Computed values

Within r2SCAN, a neutral Sr vacancy (11-fold site) in LiSr2Ge3 [Pnnm] (48-atom cell) is found to have an electronic DOS in a window of about ±0.4 eV centered on the Fermi energy of 0.231 states/eV per atom. Within PBEsol, the neutral Vac_Mo defect in orthorhombic ordered W0.5Mo0.5Si2 [Cmmm, #65] (36-atom cell) is found to have an electronic DOS in a window of about ±0.4 eV centered on the Fermi energy of 0.125 states/eV per atom. Within rev-vdW-DF2, an isolated sheet of BrPZn2 (remark: doubtful) is found to have a CBM depth below vacuum of 4.1 eV. An isolated sheet of trigonal MoSTe [P-3m1, #164] (4 layers) was studied in PET-MAD-S 1.6+D3(BJ) (machine-learned potential), where its cleavage energy equals 0.5 J/m^2. tetragonal Ba2FeTaO6 (barium iron tantalum oxide) [P4/mmm, #123] was studied in PBEsol, where its electronic DOS in a window of about ±0.4 eV centered on the Fermi energy equals 0.208 states/eV per atom, its degree of spin polarisation around EF equals -43.99 %, its modulus of rigidity (Hill average) equals 93.54 GPa, its E_VRH equals 231.4 GPa, its stiffness matrix element C11 equals 327.7 GPa and its stiffness matrix element C12 equals 91.22 GPa. rhombohedral ordered In0.6Al0.4P [R3m, #160] was studied in PBEsol (remark: doubtful: it includes the strain energy of another functional's geometry), where its E_f equals -0.3 eV atom⁻¹. Within PBE, an isolated sheet of ordered In0.5Ga0.5Se0.5Te0.5 (remark: doubtful) is found to have a CBM depth below vacuum of 4.5 eV. Within WC, the (1 0 0) orthorhombic ordered In0.5Ga0.5S surface [Pmn21, #31] (7.5 Å film) (remark: doubtful: it includes the strain energy of another functional's geometry) is found to have a surface formation energy of 0.6 J/m^2. The (110) surface of ZnCl2 [I-42d] (8.3 Å film) was studied in PBE, where its ionization energy equals 7.7 eV. Within AM05, an isolated sheet of GaIn5SeTe5 is found to have an E_f of -0.3 eV atom⁻¹. The Cl_S defect in 1T-S2Ta (1 in 18) was studied in PBE+D3(BJ), where its electronic DOS in a window of about ±0.4 eV centered on the Fermi energy equals 0.339 states/eV per atom. the (1 1 0) fcc Ti surface (5.7 Å film) was studied in PBE, where its electronic DOS in a window of about ±0.2 eV centered on the Fermi energy equals 1.761 states/eV per atom. monoclinic Co-Pd compound Co5Pd2 [C2/m, #12] was studied in PBE, where its electronic DOS in a window of about ±0.4 eV centered on the Fermi energy equals 1.083 states/eV per atom, its degree of spin polarisation around EF equals -67.19 % and its maximum site-projected spin moment equals 1.855 μ_B. Within r2SCAN, the (11-20) rhombohedral Al2NP surface [R3m, #160] (5.2 Å film) (remark: doubtful: it includes the strain energy of another functional's geometry) is found to have a surface formation energy of 0.9 J/m^2. monoclinic ordered InBr0.25Cl0.25I0.5 [Cm, #8] was studied in PBEsol, where its cell volume per atom equals 32 Å³ per atom. Within HSE06, orthorhombic ordered Cd0.2Hg0.4Zn0.4Te [Imm2, #44] (remark: doubtful: it includes the strain energy of another functional's geometry) is found to have a mixing enthalpy with respect to Imm2 Cd3Zn2Te5 and Imm2 Hg3Zn2Te5 of 0.722 meV atom⁻¹. Within PBEsol, the Ga_Fe defect in orthorhombic FeHO2 [Pmn21, #31] (1 in 8) is found to have an electronic DOS in a window of about ±0.4 eV centered on the Fermi energy of 0.455 states/eV per atom, a degree of spin polarisation around EF of -87.27 %, a total magnetic moment per cell of 7 μ_B and a maximum site-projected spin moment of 0.866 μ_B. orthorhombic GeSiTaTi [Pmm2, #25] was studied in rev-vdW-DF2, where its E_f equals -0.3 eV atom⁻¹. Within r2SCAN, hexagonal C2SiTa3 [P63/mmc, #194] is found to have a lattice parameter a of 3.159 Å and a cell length c of 17.75 Å. Within PBE, the (100) surface of Si3C2Ge [Imm2] (8.0 Å film) is found to have a calculated Eg^dir of 0.349 eV. Within HSE06, the (0 0 1) anatase HfO2 surface (7.9 Å film) is found to have a calculated Eg of 5.2 eV. Experiment gives bulk HfO2 (phase not stated) a band gap of 5.65 eV (300 K). zinc-blende InSb [F-43m] was studied in RPBE, where its K0 equals 34 GPa. Experiment gives it a bulk modulus of 46.9 GPa (298 K, from single-crystal elastic constants). The neutral Vac_K defect in cubic AgF6GeK [F-43m, #216] (36-atom cell) was studied in PBE, where its mean outward NN displacement Δr around the defect equals 0.134 Å and its largest displacement magnitude among host-lattice atoms equals 0.212 Å. Within PET-MAD-S 1.6 (machine-learned potential), the (11-20) rhombohedral Al-Ir compound AlIr surface [R-3m, #166] (4.2 Å film) is found to have a surface formation energy of 2.3 J/m^2.